Calculated properties

Compound	Space group	System	Theory	Remark	Result
GaAl6Sb4As3	R3m	-1.5% biaxial strain parallel to (0001)	HSE06	-	computed energy gap 1.10 eV
SnCdSSe	P2/m	-0.8% biaxial strain parallel to (001)	PBEsol	doubtful	extinction coefficient at 589 nm 1.803
Cu2InGaS4	I-42m	1.5 GPa	mBJ	-	direction-averaged hole mass mh (harmonic mean) 0.704 m_e
La3Pt2AuIn3	P-62m	-	PBEsol+U	-	cell volume per atom 23.6 Å^3/atom
HfMo2O8	P-3m1	-	SCAN	doubtful: it includes the strain energy of another functional's geometry	formation energy from the elements -2.62 eV/atom
hanawaltite (Hg7O3Cl2)	-	+2% biaxial strain parallel to (001)	LDA	doubtful: it relaxed to a cell whose proportions differ from the given one's by over 8%	energy difference ΔE with respect to the unstrained lattice 3.966 meV per atom; half-trace of the in-plane stress tensor (compression negative) 1.575 GPa
La3Ru2Ga3	C2/m	-	PBEsol	-	cell volume per atom 22.5 Å^3/atom
Al6Te2Se3S	P3m1	+1% biaxial strain parallel to (0001)	r²SCAN+D3(BJ)	-	cell volume per atom 26.7 Å^3/atom